Relaxed structures from a DFT study of the gas-phase ligand exchange NiCl2 + Si(CH3)3(N(CH3)2) → Ni(N(CH3)2)Cl + SiCl(CH3)3

They can include metastable forms and fragments. Learned potentials proposed many of the starting structures.

The reactants' complex (5 C, 2 Cl, 15 H, 1 N, 1 Ni and 1 Si atoms, triplet), relaxed in ωB97X-D3(BJ):
25
pbc="F F F"
Ni -0.541 1.898 -1.497
Cl 0.317 3.692 -0.687
Cl -0.877 0.769 -3.296
C -0.842 1.35 1.315
H 0.132 1.819 1.502
H -1.1 0.687 2.157
H -1.59 2.154 1.251
N -0.805 0.588 0.045
C -2.094 -0.109 -0.15
H -2.919 0.619 -0.113
H -2.111 -0.602 -1.129
H -2.262 -0.858 0.644
Si 0.628 -0.53 -0.007
C 0.292 -1.916 -1.197
H 0.036 -1.543 -2.198
H 1.209 -2.522 -1.281
H -0.513 -2.581 -0.846
C 2.101 0.48 -0.519
H 2.218 1.392 0.086
H 3.011 -0.131 -0.399
H 2.04 0.782 -1.576
C 0.869 -1.234 1.707
H -0.045 -1.718 2.087
H 1.654 -2.007 1.662
H 1.19 -0.477 2.439
